Calculated properties

Task: estimate the scalar-relativistic PBE0 result for a neutral Y atom interacting with a neutral Nb atom in vacuum (head-on impact, CM-frame energies, lowest electronic state obtained) (remark: not checked against measurements).
Answer: apsis of the collision at 1000 eV 0.652 Å and apsis of the collision at 3000 eV 0.4658 Å

Q: What does harmonic transition-state theory on optB88-vdW//rev-vdW-DF2 give for MoO2Cl2* → MoOCl2* + O* on Mo(321) (remark: the same calculation in rev-vdW-DF2 missed its lab check on barriers; it probably has a faster way to split)?
A: The lg(k_fwd/s⁻¹) at 200 °C is 10.2, the lg(k_fwd/s⁻¹) at 300 °C is 10.7, the lg(k_fwd/s⁻¹) at 400 °C is 11.1, the log10(k_rev/s⁻¹) at 300 °C, per site at unit coverages is 7.4 and the common logarithm of the reaction probability per molecule striking the surface from the gas at 300 °C is 0.0.

Task: estimate the transition-state theory on optB88-vdW//r²SCAN+rVV10 result for the reaction C3H7Cl2Si* + H* → C3H8 + Cl2Si* at a full inhibitor layer of trichloro(propyl)silane (bound by Si(nPr)Cl3 + H* → SiC3H7Cl2* + HCl; 2.5 per nm²) on amorphous HfO2 with 6.7 OH per 100 Å² of surface (surface cell area 1.19 nm²) (remark: r2SCAN+rVV10 missed its lab check on layers' densities and losses; a lower path may exist; one patch of a glass that a learned potential made; with estimated vibrations).
Answer: base-10 logarithm of the forward rate constant in s⁻¹ at 250 °C -8.6

Task: estimate the optB88-vdW//r²SCAN+rVV10 result for the reaction [C4H7O]* + Hf(MeCp)2Me(OMe) → Me* + [C4H7O]Hf(MeCp)2(OMe)* (Hf(MeCp)2Me(OMe) = methoxo(methyl)bis(methylcyclopentadienyl)hafnium) at a full inhibitor layer of butanal (bound by butanal → C4H7O* + ½ H2; 4.0 per nm²), less one molecule per cell, on W(110) (clean surface) (surface cell area 1.48 nm²) (remark: not checked against measurements; from a constrained structure, not a true saddle).
Answer: saddle-point energy relative to the isolated reactants 0.03 eV and activation barrier from the adsorbed state 1.35 eV

Q: What does RPBE give for substitutional Al on Co sites at the CoAl(110)/3C-SiC(111) interface (Si-terminated SiC) (Γ = 1/0.90 nm⁻² (antisite atoms), 8:11 surface-cell registry, azimuthal rotation 12.4°, SiC strained 3.1% and -3.3%) (remark: the same calculation in r2SCAN missed its lab check; an idealized interface, with no sites tried inside the SiC; the host has moments that may be an artifact; the interface was relaxed in a higher electronic state)?
A: The Rice–Wang ΔW_sep per antisite atom, antisite on the CoAl fracture surface (negative = embrittling) is -0.76 eV.

Q: What does rev-vdW-DF2 give for H atom adsorbed on Ru(0001) at a CO precoverage of 9.8 nm⁻² (supercell area of 1.02 nm²) (remark: this method missed its lab check on clean surfaces)?
A: The H2(g)-referenced formation energy is -0.50 eV and the adsorption energy relative to that on the clean surface (positive = destabilized) is 0.11 eV.

Q: What does r²SCAN+rVV10 give for the P21/c monoclinic phase of HfO2 with Sc dopants at 12.5% of cation sites and charge-neutralizing O vacancies at 3.12% of sites (epitaxial constraint: polar phase (111), biaxial strain +2%, orientation of lowest energy for this phase, 1 SQS, Hf28Sc4O62)?
A: The mass per unit volume is 9.622 g/cm^3 and the effective frequency of the polar lattice vibrations is 339 cm⁻¹.

Q: What does HSE06 on r²SCAN geometries give for ZnO (space group P6_3mc) doped with 8.8×10²⁰ cm⁻³ of Ga replacing 2.08% of the Zn atoms (neutral dopants in a periodic supercell, undoped r2SCAN lattice parameters, without SOC) (remark: this method missed its lab check)?
A: The computed doping-induced band gap change between the host-like band edges is -0.129 eV.

Task: estimate the PBEsol (partly with r²SCAN force constants) + T-matrix and Boltzmann transport result for Al on Ga's site in alpha-Ga2O3 (R-3c) (neutral, 1e20 defects/cm³, averaged over directions) (remark: the same calculation in r2SCAN missed its lab check).
Answer: phonon thermal conductivity degradation (T = 300 K) 2.8 % and additional thermal resistivity at 300 K 1.9 m K/kW

Q: What does r²SCAN+rVV10 give for the removal of one surface atom as GeH2(g) on initially bare Ge(100), with buckled dimers (p(2×2)), after adsorbing 7.8 H per nm² (1.28 nm² cell) (remark: not checked against measurements; a rebuilt layer, which a real surface needn't reach; an upper bound)?
A: The E_removal (easiest site found, any ligands from the surface) is 3.99 eV.

Q: What does ωB97M-V//ωB97X-D3(BJ) give for the gas-phase dissociation CH2Ph⁺ → Ph⁺ + CH2 (parent molecule: benzyl radical) (remark: not checked against measurements)?
A: The fragmentation energy at 0 K is 6.21 eV.

Q: What does transition-state theory on r²SCAN+rVV10 give for the reaction N-H* + Ru(EtCp)(dmpd) → N-Ru(dmpd)* + EtCpH (Ru(EtCp)(dmpd) = (2,4-dimethylpentadienyl)(ethylcyclopentadienyl)ruthenium) at a full inhibitor layer of butanal (bound by butanal → C4H8O*; 0.9 per nm²) on a-Si3N4 slab terminated by NH2 (4.3 nm⁻²) and NH (4.3 nm⁻²) (1.16 nm² supercell, gas pressure 10 Pa) (remark: not checked against measurements; crowded by its periodic images; its edge-sharing tetrahedra may be unusually reactive; one patch of a glass that a learned potential made; the product can fall back, so it assumes a further step that takes 1 s; the slab has a lower form; with estimated vibrations)?
A: The common logarithm of the net per-site reaction rate in s⁻¹ at 150 °C, competition from other reactions ignored is -20.3, the common logarithm of the net per-site reaction rate in s⁻¹ at 250 °C, competition from other reactions ignored is -18.4 and the common logarithm of the net per-site reaction rate in s⁻¹ at 350 °C, competition from other reactions ignored is -15.4.

Q: What does HSE06 give for the Ga-vacancy pair (Ga(Zn)–v(Zn)) in wurtzite ZnO (charge 0, spin 1/2, about C1 symmetry, nucleus: Zn with 4 O at 1.93 to 2.00 Å, 2.0 Å from the atom with the most spin)?
A: The ⁶⁷Zn quadrupolar coupling constant CQ is 17.2 MHz, the asymmetry parameter η is 0.48, the N↑ − N↓ in the atom's Voronoi cell is 0.005 electrons, the site-projected net spin of s character (PAW sphere) is -0.005 electrons, the l = 1 component of the spin population in the atom's PAW sphere is -0.006 electrons and the d-orbital spin population in the atom's PAW sphere is 0.016 electrons.

Q: What does RPBE//rev-vdW-DF2 give for the reaction Rh(acac)2* → Rh(acac)* + acac* on Rh(111) (acac: acetylacetonate) (remark: this method puts whole depositions too far uphill)?
A: The energy of reaction with all species adsorbed separately is 0.25 eV.

Task: estimate the r²SCAN-D4//ωB97X-D3(BJ) result for gaseous AsF2 (name: arsenic difluoride) (remark: not checked against measurements).
Answer: ionisation energy (vertical) 9.28 eV, adiabatic IP 9.15 eV, vertical EA 0.82 eV, adiabatic electron affinity (AEA) 1.02 eV and anion vertical detachment energy 1.18 eV

Task: estimate the HSE06 result for Co on Al's site in InAl7N8 (Cm) (an ordered alloy, on the 4b site with 4 N neighbours at a mean 1.89 Å) (remark: this method missed its lab check on levels).
Answer: zero-phonon line (ZPL) for electron capture at q = 0 2.49 eV, relaxation energy for electron capture in charge state 0 0.59 eV, average phonon energy ⟨ħω⟩ for electron trapping at a defect of charge 0 86 meV, lower bound on the Huang–Rhys factor S for electron capture in charge state 0 6.9, classical barrier for nonradiative electron capture in the 0 charge state 1.51 eV and emission peak energy for radiative electron capture in charge state 0 1.89 eV

Q: What does r²SCAN+rVV10 give for the etch step *Al + *NH2 + HI(g) → *Al-I + NH3(g) (HI turning NH2 into NH3) on (0001) surface of AlN with 3/4 of the first-layer aluminum atoms bonded to NH2 and 1/4 to NH3 (cell area 1.00 nm²) (remark: one edge is a state of the slab's back; the polar slab has an unscreened field)?
A: The slab HOMO energy vs. vacuum before the reaction step is -5.24 eV and the lowest unoccupied level of the slab relative to the vacuum level before reaction is -2.39 eV.

Q: What does HISS give for an O vacancy with added NH near the interface of amorphous Al2O3 on amorphous InGa3Zn2O8 (0.3 Å into the a-InGa3Zn2O8 from interface 1) (remark: one site in one model; includes a wider rearrangement of the stack; a lower structure may be missing; the passivant doesn't stay bonded at the defect; not checked against measurements)?
A: The NH binding energy (positive = bound) vs. the free radical, charge state +2 before and after is 0.16 eV and the NH binding energy referenced to the free radical (EF at the valence band edge EV of amorphous InGa3Zn2O8, positive if favorable) is 0.16 eV.

Task: estimate the LAK on r²SCAN geometries result for a Zn atom (bonded to 4 O; 2.58 Å from the defect) at interstitial H (charge -1; as a hydroxyl; nearest metals Zn at 2.3 Å, Zn at 2.4 Å, Ga at 2.5 Å, Zn at 2.5 Å and Zn at 2.6 Å) in amorphous Ga-Zn-O with Ga:Zn = 1:5 (remark: such values missed their lab check; a learned potential made the glass; it may ionize in a larger cell; metals trap two of the electrons, and in HSE06 such forms are almost never as stable as charge +1; includes a lasting rearrangement of the glass).
Answer: ⁶⁷Zn quadrupole coupling constant (C_Q) -14.1 MHz

Task: estimate the r2SCAN result for an O atom (bonded to 4 Zn; 2.56 Å from the defect) at an O vacancy (charge +2; the missing O was bonded to 1 In, 1 Ga and 2 Zn; nearest metals Zn at 1.9 Å, Ga at 2.1 Å, Zn at 2.5 Å, In at 3.0 Å and Ga at 3.1 Å) in InGaZnO4 in the amorphous state (remark: such values missed their lab check; a learned potential made the glass; the sign means little, as η is near 1).
Answer: C_Q(¹⁷O) -2.06 MHz and electric field gradient asymmetry parameter 0.98

Task: estimate the spin-polarized r²SCAN+rVV10 on geometries relaxed without spin result for a shorted capacitor of polar (Pca21) Hf0.5Zr0.5O2 (001) on Ti-ended TiN(111) and under W(110) (8 cation planes thick, ordered alloy, rock-salt TiN and bcc W strained to fit the film, abrupt single-domain model, polarization counted from cubic fluorite) (remark: not checked against measurements).
Answer: net energy change on reversing the polarization from down to up -0.83 J m-2

Q: What does r2SCAN give for one N atom replacing one O atom in amorphous In-Ga oxide (In:Ga atomic ratio 3:1) (O site, pre-defect bonds 1.93/1.93 Å to Ga and 2.13 Å to In, EF = EC, vs. ½N2 and ½O2) (remark: a learned potential made the glass; not checked against measurements, and a related check on crystals missed; a single hole may be bound too weakly; one site in one model)?
A: The E_form, charge state 0 is 4.46 eV.

Task: estimate the PBEsol on HSE06 geometries result for the F-vacancy pair (F(N)–v(Ga)) in wurtzite GaN (P6_3mc) (charge +2, spin 3/2, about Cs symmetry, nucleus: F with 3 Ga at 2.09 to 2.14 Å, part of the defect, 3.56 Å from the atom with the most spin) (remark: a state with opposed spins is lower; the ground state is unsure).
Answer: N↑ − N↓ in the atom's Voronoi cell 0.006 electrons

Q: What does BEEF-vdW + harmonic transition-state theory on rescaled rev-vdW-DF2 geometries and vibrations give for outdiffusion of atomic oxygen at the aluminum/iridium-terminated IrAl(110) surface (O adlayer at 9.8 at./nm² (5 at./cell), only the most weakly held atom starting below the surface, from its energetically preferred site within a depth of 2.15 Å to its preferred surface site) (remark: not checked against measurements; the saddle leads to a state with another adatom moved)?
A: The log₁₀ rate constant (s⁻¹) at 200 °C is 10.6, the log₁₀ rate constant (s⁻¹) at 300 °C is 11.0 and the log₁₀ rate constant (s⁻¹) at 400 °C is 11.3.

Q: What does scalar-relativistic PBE0 give for an isolated pair of neutral Na and Ba atoms (lowest electronic state found, relative to the separate atoms) (remark: not checked against measurements)?
A: The E_int at R = 0.2 Å is 10675.4 eV, the E_int at R = 0.25 Å is 6580.8 eV, the E_int at R = 0.3 Å is 4375.8 eV, the E_int at R = 0.35 Å is 3034.6 eV, the E_int at R = 0.4 Å is 2142.5 eV and the E_int at R = 0.45 Å is 1549.5 eV.

Q: What does HSE06 give for an O vacancy with added N near the interface of amorphous Al2O3 on amorphous In3GaZn2O8 (0.4 Å into the amorphous Al2O3 from interface 2) (remark: one site in one model; includes a wider rearrangement of the stack; this method missed its lab check)?
A: The Fermi level above the amorphous In3GaZn2O8 VBM at which charge states +4 and +2 have equal formation energy is 1.45 eV and the Fermi level above the amorphous In3GaZn2O8 VBM at which charge states +2 and -1 have equal formation energy is 1.85 eV.

Task: estimate the RPBE//rev-vdW-DF2 result for CH2NH2 on (131)-oriented C54 TiSi2 with a mixed Si/Ti terminating layer (crystal axes chosen so that a < b < c) (remark: the same calculation in rev-vdW-DF2 missed its lab check).
Answer: formation energy relative to CH4(g), NH3(g) and H2(g) 0.83 eV

Q: What does DD-RSH-CAM give for a Pb-on-B substitution (Pb(B)) in h-BN (P6_3/mmc) (remark: spin-orbit coupling matters here, and is left out; a charge may not be stable; this method missed its lab check)?
A: The (−/2−) CTL above the VBM is 6.65 eV and the (−/2−) CTL below the CBM is 0.08 eV.

Q: What does RPBE//rev-vdW-DF2 give for the reaction SiBr3* → SiBr2* + Br* on Si-terminated hexagonal MoSi2(10-11) (remark: not checked against measurements; the surface itself rearranges)?
A: The energy of reaction with all species adsorbed separately is -0.89 eV.

Q: What does PBEsol ΔSCF on r²SCAN+rVV10 geometries give for a surface Ta atom (bonded to H and 5 N; 0.5 Å below the adsorbate-free surface's top heavy atom) beside reacted AsH3 (split into AsH2 (on Ta) and H (on Ta)) on bare cubic TaN(100), distorted (coverage 0.65 per nm²) (remark: its lab check passed, but had no case like this; the thin slab distorts; the surface is metastable, as it has a lower form; the slab is probably too thin, so it may be 0.4 eV off; its calibration, in a metal, may not carry over; other products may be lower)?
A: The BE(Ta 4f7/2) relative to the Fermi edge with single-line experimental calibration is 23.60 eV.

Q: What does RPBE//rev-vdW-DF2 give for the reaction cod* → cyclo[CH2CH2CHCHCH2CHCHCH]* + H* on Si-terminated PtSi(011) (axes b < a < c) (cod: 1,5-cyclooctadiene) (remark: not checked against measurements; the surface itself rearranges)?
A: The energy of reaction with all species adsorbed separately is 0.26 eV.

Q: What does r²SCAN+rVV10 give for CHF3/a-SiO2 (dried surface, strained exposed Si, 1.4 free OH nm⁻²) (not dissociated, surface concentration 0.69E14 cm-2) (remark: this method missed its lab check; one small patch, and a learned potential made the glass; the surface is metastable, as it has a lower form)?
A: The adsorption energy, negative when adsorption is favourable is -0.45 eV.